DFT results

[RPBE] isolated Mo adatom on Ru(0001) whose top layer contains Pd at a fraction of 1/4 (remark: the same calculation in r2SCAN+rVV10 missed its lab check on metal adatoms; the added element's arrangement is assumed): adatom adsorption energy, E_ads = E(slab+atom) − E(slab) − E(atom) = -4.885 eV